{"compound": "La3RhAl3Sn2(10-10) surface", "space_group": "No. 189", "system": "6.4 Å film", "method": "rev-vdW-DF2", "work function [eV]": 3.43}
{"compound": "omega-phase Ti", "system": "Ga_Ti (11-fold site), 1 in 36", "method": "DFT (PBEsol)", "substitution energy [eV]": -0.73}
{"compound": "wurtzite GaAs", "space_group": "P63mc", "system": "Sb substituting for Ga, 1 in 18", "method": "HSEsol", "remark": "doubtful", "calculated widest gap near the Fermi level [eV]": 0.422, "net spin moment of the cell [μB]": 0.000, "experimental value": "undoped GaAs (phase not stated): band gap = 1.4 eV (n+ layer, rounded value)"}
{"compound": "Ti4Nb4Si5Ge3", "space_group": "No. 6", "system": "V_Ge⁰ (site 2 of 3), 32-atom cell", "method": "r2SCAN meta-GGA", "density of states within about 0.4 eV of the Fermi level [states/eV per atom]": 0.600}
{"compound": "BaScSn(100) surface", "space_group": "No. 129", "system": "9.9 Å film", "method": "r2SCAN meta-GGA", "work function [eV]": 2.94}
{"compound": "LaAuZn2Si", "space_group": "No. 44", "method": "DFT (PBEsol)", "density of states within about 0.2 eV of the Fermi level [states/eV per atom]": 0.359, "shear modulus (Hill average) [GPa]": 47.53, "Young's modulus (Hill average) [GPa]": 123.4, "Poisson's ratio (Hill average)": 0.298, "longitudinal speed of sound in a polycrystal [km/s]": 4.347, "transverse speed of sound in a polycrystal [km/s]": 2.332}
{"compound": "Cs2NaFeCl6", "space_group": "No. 139", "system": "Br_Cl, 1 in 18", "method": "AM05", "remark": "doubtful: it includes the strain energy of another functional's geometry", "substitution energy [eV]": 0.39}
{"compound": "Ti6MoCo5", "space_group": "No. 65", "method": "EAM (force field)", "lowest optical phonon at the zone centre (negative if imaginary) [cm⁻¹]": 39.35}